Within r²SCAN, rhombohedral CaCrH6 (#148) is found to have a D(E) averaged from about 0.2 eV below to about 0.2 eV above E_F of 0.131 states/eV per atom and a spin polarization near the Fermi level of 8.32 %. Within MACE-MPA-0+D3(BJ) (machine-learned potential), orthorhombic O3ScTi (#31) is found to have a lowest zone-centre optic mode frequency (negative when imaginary) of 96.02 cm-1. monoclinic Cl2H4MnO2 (#12) (+3% uniaxial deformation along [001]) was studied in GGA-PBEsol (remark: not the ground state), where its net spin moment equals 0.56 μ_B/atom. Within r²SCAN, rhombohedral Pb4SSnTe4 (#166) is found to have a V/N of 32.6 Å³ per atom. trigonal Hf3P4Ti (#156) was studied in BEEF-vdW, where its D(E) averaged from about 0.2 eV below to about 0.2 eV above E_F equals 0.304 states/eV per atom. tetragonal Se4V5 (#87) (uniaxially strained by +4.5% along [100], zero transverse strain) was studied in r²SCAN, where its mean nearest-neighbour (NN) spacing equals 2.533 Å, its minimum first-shell distance around Se equals 2.508 Å and its longest center-to-vertex distance in the Se coordination polyhedron equals 2.686 Å. Within PET-OMAD-S (machine-learned potential), orthorhombic B4N3Sb (#38) is found to have a ΔH_f of -0.24 eV/atom. Within PBEsol+DMFT, tetragonal Al4Co5Cu (#123) (with the lattice vectors of Ir5CuAl4) is found to have a largest long-lived d-shell local moment in the paramagnetic state of 0.675 Bohr magnetons, a maximum short-time (τ = 0) d-shell moment of 1.537 Bohr magnetons and a quasiparticle mass renormalization of 2.046. inverse Heusler CoFe2Si (under biaxial strain of +3% in the (001) plane, other dimensions fixed) was studied in GAM, where its D(E) averaged from about 0.2 eV below to about 0.2 eV above E_F equals 0.768 states/eV per atom, its average Fermi velocity equals 3.440 10⁵ m/s, its spin polarization near the Fermi level equals -48.41 %, its largest on-site spin moment equals 2.850 Bohr magnetons, its strain energy equals 24.58 meV atom⁻¹ and its direction-averaged in-plane stress σ_ip (positive for tension) equals 11.88 GPa. orthorhombic AsGa4N2Sb (#25) was studied in GGA-PBEsol, where its V/N equals 18.1 Å³ per atom. monoclinic BrCrSe (#12) (moments aligned in the same direction) was studied in GGA-PBEsol, where its computed electronic band gap equals 0.55 eV. monoclinic HgMgS2 (#8) (biaxially strained by -1% in the (001) plane) was studied in HSE, where its V/N equals 24.1 Å³ per atom.